DFT results

formula & symmetry & system & method & result \\
\hline
cubic LaYRu$_4$ & F$\bar{4}$3m & - & DFT (r2SCAN) & cell length a 7.599 angstrom \\
tetragonal NiAlNO & P4/nmm & (101) face, 12.5 Å thick film & hybrid DFT (HSE06) & vacuum work function 4.1 eV \\
tetragonal MgGa$_2$Al$_2$ & I4/mmm & (100) face, 10.3 Å thick film & DFT (r2SCAN) & surface energy per unit area 0.8 J m-2 \\
rhombohedral RbAu$_3$Si & R3 & As replacing Si, 1/7 substitution & DFT (r2SCAN) & substitution energy E$_{sub}$ 0.2 eV \\